Compound  Symmetry  Case  Method  Remark  Result
stannite-type CdCu$_2$SnTe$_4$  -  (110) in-plane biaxial strain of -1.2%  MACE-MPA-0 (machine-learned potential)  -  E$_{strain}$ 2.050 meV atom⁻¹; mean biaxial stress (tension positive) -0.877 GPa
delafossite CuLaO$_2$  R$\bar{3}$m  (10$\bar{1}$0) in-plane biaxial strain of -1.6%  PET-OMat-S (machine-learned potential)  -  E$_{strain}$ 5.784 meV atom⁻¹; mean biaxial stress (tension positive) -3.178 GPa
monoclinic AlNbO$_4$  C2/m  +0.75% [010] uniaxial strain  r²SCAN  -  E$_{strain}$ 0.577 meV atom⁻¹; uniaxial stress σ (positive in tension) 2.097 GPa
MgCo2BiO6  R3  -2% biaxial strain in the (0001) plane  PET-OMAD-S (machine-learned potential)  -  E$_{strain}$ 8.917 meV atom⁻¹; mean biaxial stress (tension positive) -7.206 GPa
AsBiCdO$_5$  P$\bar{1}$  (001) in-plane biaxial strain of -1.5%  MACE-MPA-0 (machine-learned potential)  -  E$_{strain}$ 1.986 meV atom⁻¹; mean biaxial stress (tension positive) -1.397 GPa
C$_9$Si$_2$Sn  P$\bar{4}$m2  uniaxial [110] strain of +3.6%, laterally clamped  r²SCAN  -  E$_{strain}$ 15.73 meV atom⁻¹; uniaxial stress σ (positive in tension) 16.29 GPa
Ga$_2$S$_3$  Cm  +1.6% [001] uniaxial strain  MACE-MPA-0 (machine-learned potential)  -  E$_{strain}$ 0.656 meV atom⁻¹; uniaxial stress σ (positive in tension) 0.513 GPa
Ga$_4$NP$_3$  P3m1  +2% [1$\bar{1}$00] uniaxial strain  MACE-MPA-0 (machine-learned potential)  -  E$_{strain}$ 2.082 meV atom⁻¹; uniaxial stress σ (positive in tension) 1.731 GPa
Hg$_5$Se$_4$Te  P3m1  -1% [0001] uniaxial strain  BEEF-vdW  -  E$_{strain}$ 0.497 meV atom⁻¹; uniaxial stress σ (positive in tension) -0.475 GPa
F$_4$Ir  Fdd2  (100) in-plane biaxial strain of +0.5%  MACE-MPA-0 (machine-learned potential)  doubtful: it relaxed to a cell whose proportions differ from the given one's by over 8%  E$_{strain}$ 0.076 meV atom⁻¹; mean biaxial stress (tension positive) 0.172 GPa
HfSn4S4Se6  P3m1  +1% biaxial strain in the (0001) plane  LDA  -  E$_{strain}$ 1.764 meV atom⁻¹; mean biaxial stress (tension positive) 1.313 GPa
NaSrHfNbO6  F-43m  +3% biaxial strain in the (001) plane  r²SCAN  -  E$_{strain}$ 29.00 meV atom⁻¹; mean biaxial stress (tension positive) 11.32 GPa